First-principles data

According to r2SCAN meta-GGA, Hf2TiPb (I4/mmm, no. 139) has a largest atomic moment of 1.04 μB, a magnetisation of 0.00 T, a size of the spin polarisation at Fermi level of 0.0 % and a lead of parallel spins over the best other order of -32 meV per magnetic atom.
Experimentally, HoFeO3 (Pnma) has an ordered moment of 7.25 μB (for Ho, 1.25 K) and a saturation magnetisation of 0.0091 T (orthorhombically distorted perovskite). At the r2SCAN meta-GGA level, orthorhombic HoFeO3 (remark: 4f moments left out) shows a largest atomic moment of 3.80 μB, a magnetisation of 0.00 T and a lead of parallel spins over the best other order of -280 meV per magnetic atom.
According to r2SCAN meta-GGA, Ni3Si7P10 (C2, no. 5) has a largest atomic moment of 0.43 μB, a magnetisation of 0.00 T, a size of the spin polarisation at Fermi level of 0.0 % and a lead of parallel spins over the best other order of -13 meV per magnetic atom.
According to r2SCAN meta-GGA, Ce5Ru3Al2 (I2_13, no. 199) has a largest atomic moment of 0.72 μB and a magnetisation of 0.21 T.
According to r2SCAN meta-GGA, Zr2TiPt (P4_2/mmc, no. 131) has a largest atomic moment of 0.50 μB, a magnetisation of 0.00 T, a size of the spin polarisation at Fermi level of 0.0 % and a lead of parallel spins over the best other order of -4 meV per magnetic atom.
At the r2SCAN meta-GGA level, ZnNi2WO6 (R3, no. 146) shows a largest atomic moment of 1.62 μB, a magnetisation of 0.00 T and a lead of parallel spins over the best other order of -6 meV per magnetic atom.
At the r2SCAN meta-GGA level, Pr2CuIn (Fm-3m, no. 225) (remark: 4f moments left out; the magnetic order is undecided) shows a largest atomic moment of 0.11 μB, a magnetisation of 0.05 T, a size of the spin polarisation at Fermi level of 34 % and a lead of parallel spins over the best other order of 3.7 meV per magnetic atom.
At the r2SCAN+U level, Li2NiMnO4 (P2/c, no. 13) shows a largest atomic moment of 2.64 μB, a magnetisation of 0.00 T and a lead of parallel spins over the best other order of -16 meV per magnetic atom.